Calculated properties

Within PBE, the (010) face of VTiO4 (space group Cmmm) (thickness t = 6.5 Å) is found to have a maximum atom-resolved spin moment of 1.111 Bohr magnetons.
NaCrSe2 (space group R-3m) was studied in PBEsol0, where its maximum atom-resolved spin moment equals 3.057 Bohr magnetons. In experiments on it, the ordered moment is 2.3 μB (for Cr, neutron diffraction).
Hf2TiVO8 (space group P1) was studied in PBEsol (remark: doubtful: it relaxed to a cell whose proportions differ from the given one's by over 8%), where its maximum atom-resolved spin moment equals 0.716 Bohr magnetons.
Within r2SCAN, Cs3V2CrF12 (space group Amm2) is found to have a maximum atom-resolved spin moment of 2.349 Bohr magnetons.
Nitrogen incorporated on the oxygen sublattice (next to 2 Zr) in ordered PbZr0.5Ti0.5O3 (space group Pmm2) (doped with 8.33% nitrogen) was studied in PBE (remark: doubtful), where its maximum atom-resolved spin moment equals 0.215 Bohr magnetons.
Within PBEsol, a sheet of CoCrCl6 is found to have a maximum atom-resolved spin moment of 2.755 Bohr magnetons.
Niobium incorporated on the zirconium sublattice (site 1 of 2) in ordered Hf0.25Zr0.75O2 (space group P-42m) (sublattice concentration 1/6) was studied in PBE (remark: doubtful), where its maximum atom-resolved spin moment equals 0.458 Bohr magnetons.
LiNiVO4 (space group Cmcm) was studied in vdW-DF-C09, where its maximum atom-resolved spin moment equals 1.532 Bohr magnetons.
Within PBE, HfVO4 (space group Cmmm) is found to have a maximum atom-resolved spin moment of 1.006 Bohr magnetons.
The (010) face of TiRuO4 (space group Cmmm) (thickness t = 9.9 Å) was studied in HSE06, where its maximum atom-resolved spin moment equals 1.223 Bohr magnetons.
Within revTPSS, B2 FeRh is found to have a maximum atom-resolved spin moment of 3.210 Bohr magnetons. When it is measured, the ordered moment is 3.3 μB (CsCl type, for Fe, antiferromagnetic phase, neutron diffraction).
Within PBE, the (100) face of tetragonal Sr2NiMoO6 (thickness t = 8.4 Å) (remark: not the ground state) is found to have a maximum atom-resolved spin moment of 1.118 Bohr magnetons.
Bromine incorporated on the sulfur sublattice in pyrite-type CdS2 (sublattice concentration 1/16) was studied in PBEsol, where its maximum atom-resolved spin moment equals 0.376 Bohr magnetons.
Within r2SCAN, a neutral antimony vacancy in ordered In0.5Al0.5As0.5Sb0.5 (space group R3m) (-1.2% biaxial strain in the (0001) plane of the ordered structure, 28-atom supercell) is found to have a maximum atom-resolved spin moment of 0.123 Bohr magnetons.
Vanadium incorporated on the tungsten sublattice in a sheet of WS2 (sublattice concentration 1/12) was studied in r2SCAN, where its maximum atom-resolved spin moment equals 0.464 Bohr magnetons.
A neutral gallium antisite on the selenium site in a sheet of GaSe (36-atom host supercell) was studied in PBEsol+D3(BJ), where its maximum atom-resolved spin moment equals 0.262 Bohr magnetons.
Within PBE, a neutral sodium vacancy in NaCuO (space group I4/mmm) (36-atom host supercell) is found to have a maximum atom-resolved spin moment of 0.063 Bohr magnetons.
The (100) face of MnVO4 (space group Pmn2_1) (thickness t = 5.7 Å) was studied in WC, where its maximum atom-resolved spin moment equals 3.732 Bohr magnetons.
Within HSE06, HfTi2VO8 (space group P-1) is found to have a maximum atom-resolved spin moment of 0.980 Bohr magnetons.
A sheet of MnBi2P2I2 (space group R-3m) (2 monolayers) was studied in rev-vdW-DF2, where its maximum atom-resolved spin moment equals 4.067 Bohr magnetons.
Within r2SCAN, Sr2HfRuO6 (space group I4/m) is found to have a maximum atom-resolved spin moment of 1.476 Bohr magnetons.
Within PBEsol, MnSe (space group R-3m) is found to have a maximum atom-resolved spin moment of 4.082 Bohr magnetons.
Antimony incorporated on the selenium sublattice in chalcopyrite AgGaSe2 (doped with 6.25% antimony) was studied in PBE+D3(BJ), where its maximum atom-resolved spin moment equals 0.179 Bohr magnetons.
Within r2SCAN, CrNbO4 (space group I-4m2) is found to have a maximum atom-resolved spin moment of 2.709 Bohr magnetons.